DFT results

Within HSE06 hybrid DFT, Te_Sb in In₆P₂As₃Sb in P4̄m2 (1 in 4) is found to have a substitution energy of 0.25 eV.
Within rMS-RPBEl, neutral Cu_Pd (site 2 of 4) in CuPd₉Zr₂ in P4/mmm (24-atom cell) is found to have a density of states within about 0.4 eV of the Fermi energy of 0.549 states/eV per atom.
The (112̄0) surface plane of PbMgF₆ in R3̄ (10.6 Å film) was studied in HSE12, where its VBM depth below vacuum equals 11.26 eV.
Within DFT (PBEsol), Al_Cd in CdBeGe₂As₄ in I4̄ (1 in 5) is found to have a substitution energy of -0.30 eV.
The (010) surface plane of In₅N₂AsSb₂ in Cm (8.0 Å film) was studied in HSE06 hybrid DFT, where its calculated E_g equals 0.97 eV.
Within DFT (PBEsol), P_Sb (5-fold site) in USb₂ in P4/nmm (1 in 16) is found to have an a of 4.232 Å, a lattice parameter c of 8.445 Å, a mean dopant-site bond length (CN = 5) of 2.999 Å and a ΔV_atom/V_atom of -1.798 %.
Within DFT (PBEsol), Ag₂ZrHf in P4mm is found to have a density of states within about 0.4 eV of the Fermi energy of 0.520 states/eV per atom, an isotropic shear modulus μ (Hill approximation) of 56.21 GPa, a Hill Young's modulus E_H of 147.0 GPa, an elastic constant C11 of 170.7 GPa, an elastic constant C12 of 106.1 GPa and an elastic constant C13 of 105.7 GPa.
Co₄IrZr in F4̄3m was studied in DFT (PBEsol), where its a equals 6.692 Å.
Within r2SCAN meta-GGA, the (10-11) surface of Mg2YAs2 in P-3m1 (13.1 Å film) is found to have an average nearest-neighbor distance of 2.660 Å, a geometric slab thickness excluding atomic radii of 11.46 Å and a closest atom–atom distance of 2.564 Å.
Within vdW-DF2, neutral V_Ba in HfYBa₂O₆ in Fm3̄m (40-atom cell, from the pure elements) (remark: doubtful: it includes the strain energy of another functional's geometry) is found to have an energy of formation of 8.35 eV.
TaMoS₄ in P6̄m2 was studied in r2SCAN-L, where its density of states within about 0.4 eV of the Fermi energy equals 0.350 states/eV per atom.
The (112̄0) surface plane of AlAgSe₂ in P3m1 (3.7 Å film) was studied in r2SCAN meta-GGA, where its surface formation energy equals 0.02 J m⁻².